When the junction between In<sub>0.5</sub>Ga<sub>0.5</sub>P and GaAs<sub>0.6875</sub>P<sub>0.3125</sub> on a (110) GaAs substrate is calculated with HSE06 + spin-orbit coupling, the electron barrier from the first layer into the second is -0.075 eV, the hole barrier from the first layer into the second is -0.366 eV, the calculated first layer's gap is 1.945 eV and the calculated second layer's gap is 1.505 eV.
We ran r2SCAN with HSE06's opening on a-SiO<sub>2</sub>/largely crystalline HfO<sub>2</sub> with a layer of (Dy,La)O<sub>x</sub>, Dy:La = 50:50, at 3.6×10¹⁴ cations/cm² (remark: a learned potential made the glass; this method failed its lab check; 4f levels left out) and found that its calculated slab gap is 5.073 eV.
We ran HSE06 + spin-orbit coupling on Cd0.75Mg0.25Te/MgSe0.125Te0.875 on CdTe(001) and found that its electron barrier from the first layer into the second is 0.627 eV, its hole barrier from the first layer into the second is 0.497 eV, its calculated first layer's gap is 1.643 eV and its calculated second layer's gap is 2.767 eV.
We ran a dielectric-dependent hybrid + spin-orbit coupling on the junction between β-Al<sub>1.5</sub>In<sub>0.5</sub>O<sub>3</sub> and β-In<sub>0.25</sub>Ga<sub>1.75</sub>O<sub>3</sub> on a (010) β-In<sub>0.25</sub>Ga<sub>1.75</sub>O<sub>3</sub> substrate (remark: this method failed a lab check: barrier for holes) and found that its hole barrier from the first layer into the second is -0.168 eV.